1. trigonal BaSrAg2P2 (space group P-3m1): PET-OMAD-S (machine-learned potential) GH 35.26 GPa, polycrystalline Young's modulus (Hill) 87.46 GPa, C11 123.9 GPa, C12 38.85 GPa, C13 31.21 GPa, C33 73.08 GPa
2. trigonal Na2Mg2Si2O7 (space group P-31m): PBEsol GH 64.29 GPa, polycrystalline Young's modulus (Hill) 162.7 GPa, C11 219.8 GPa, C12 67.30 GPa, C13 46.16 GPa
3. cubic Sn4O (space group Pm-3m): MACE-MPA-0 (machine-learned potential) GH 11.57 GPa, polycrystalline Young's modulus (Hill) 32.82 GPa, C11 97.57 GPa, C12 52.25 GPa, C44 7.11 GPa, ν (Hill average) 0.419
4. tetragonal LaLuScAu3 (space group I4/mmm): MACE-MPA-0 (machine-learned potential) GH 31.00 GPa, polycrystalline Young's modulus (Hill) 82.84 GPa, C11 129.8 GPa, C12 54.83 GPa, C13 62.81 GPa, C33 140.3 GPa
5. Al2PAs (space group I-42d): GFN1-xTB (tight binding) GH 33.84 GPa, polycrystalline Young's modulus (Hill) 87.19 GPa, C11 98.12 GPa, C12 53.57 GPa, C13 54.50 GPa, C33 96.75 GPa
6. cubic Zn6GeO8 (space group Fm-3m): rigid-ion Morse (force field) GH 94.57 GPa, polycrystalline Young's modulus (Hill) 237.7 GPa, C11 261.7 GPa, C12 113.6 GPa, C44 111.4 GPa, highest zone-center phonon frequency of the computed cell 829.2 cm⁻¹
7. tetragonal CdHg2ZnTe4 (space group I-4): MACE-MPA-0 (machine-learned potential) GH 14.70 GPa, polycrystalline Young's modulus (Hill) 38.87 GPa, C11 47.88 GPa, C12 30.49 GPa, C13 30.80 GPa, C33 47.70 GPa
8. tetragonal NaBeP (space group P4/nmm): PET-OMat-S+D3(BJ) (machine-learned potential) GH 41.38 GPa, polycrystalline Young's modulus (Hill) 100.2 GPa, C11 139.1 GPa, C12 19.23 GPa, C13 30.24 GPa, C33 89.91 GPa
9. ilmenite-type MgGeO3 (space group R-3): PBEsol GH 99.76 GPa, polycrystalline Young's modulus (Hill) 252.1 GPa, C11 357.0 GPa, C12 138.1 GPa, C13 84.34 GPa, C33 291.7 GPa
10. monoclinic MnCdCl2 (space group C2/m): PBEsol GH 5.99 GPa, polycrystalline Young's modulus (Hill) 15.55 GPa, highest zone-center phonon frequency of the computed cell 259.5 cm⁻¹, max. atomic spin moment ms 4.308 μB, ν (Hill average) 0.298, longitudinal sound velocity vl (polycrystalline) 2.269 km s⁻¹
11. tetragonal AgCuCdPbSe4 (space group I-4): PET-OMat-S (machine-learned potential) GH 13.95 GPa, polycrystalline Young's modulus (Hill) 37.97 GPa, C11 57.02 GPa, C12 41.60 GPa, C13 39.50 GPa, C33 54.44 GPa
12. tetragonal AgLa2Zn3Al4 (space group P-4m2): PET-MAD-S 1.6 (machine-learned potential) GH 37.67 GPa, polycrystalline Young's modulus (Hill) 97.01 GPa, C11 127.3 GPa, C12 32.83 GPa, C13 66.10 GPa, C33 101.1 GPa